Within r2SCAN, MgHgTe2 (I-42d) is found to have a density ρ of 5.72 g/cm^3 and a signed distance to the hull of all other phases (positive above) of 13 meV atom⁻¹. HgCd2Se3 (Imm2) was studied in G0W0@r2SCAN (with r2SCAN's spin-orbit coupling added), where its smallest direct bandgap in single-shot GW (G₀W₀) with spin–orbit effects equals 0.84 eV and its theoretical energy of the minimum direct gap above Eg in G₀W₀ with SO coupling equals 0.00 eV. Er2GaS (Cmcm) was studied in r2SCAN+rVV10 (remark: 4f levels left out), where its theoretical band gap equals 0.0 eV. MgHgCd2Se4 (I-42m) was studied in HSE06, where its theoretical band gap equals 1.6 eV. Ag2Pd14Te9 (I4/m) was studied in r2SCAN (remark: with spin-orbit coupling), where its signed distance to the hull of all other phases (positive above) equals 41 meV atom⁻¹. Hf2ZrO (Cmmm) was studied in r2SCAN, where its magnetic moment per atom equals 0.0 μB/atom. Within r2SCAN+rVV10, Cs2Sn2O3 (Pnma) is found to have a density ρ of 4.99 g/cm^3, a signed distance to the hull of all other phases (positive above) of -51 meV atom⁻¹ and a cohesive energy Ec of 4.06 eV atom⁻¹. In the lab, it shows a density of 4.84 g/cm³ (orthorhombic). Within r2SCAN, a (010) slab of Na4GaAl2Si3O12I (Cc) (remark: may be polar) is found to have a surface energy γ of 1.4 J m-2. TiReSi (P-62m) was studied in r2SCAN, where its shear modulus G equals 143 GPa and its tensile modulus equals 357 GPa. Ti2Ag (I4/mmm) was studied in r2SCAN, where its density ρ equals 6.60 g/cm^3, its signed distance to the hull of all other phases (positive above) equals -6 meV atom⁻¹, its cohesive energy Ec equals 4.12 eV atom⁻¹ and its Fermi-level density of states equals 0.54 per eV per atom. Zn2SnGeN4 (Pmn21) was studied in Boltzmann equation in the hybrid HSE06, where its relative coherence contribution to the lattice thermal conductivity at room temperature (BTE, HSE06) equals 0.41 %, its lattice thermal conductivity anisotropy ratio κ_max/κ_min at room temperature (BTE, HSE06) equals 1.18, its HSE06-BTE phonon thermal conductivity at room temperature, minimised over all directions equals 42.31 W/m-K, its average phonon broadening relative to mode frequency at room temperature from the BTE with the HSE06 hybrid functional equals 0.58 % and its directionally averaged HSE06 κL at room temperature equals 47.2 W/m-K. SrZn2O3 (Cmc2_1) was studied in r2SCAN, where its high-frequency dielectric constant equals 3.77, its minimum optical phonon frequency at q = 0 equals 81 cm^-1 and its highest phonon frequency at Γ with the non-analytical term correction equals 572 cm^-1.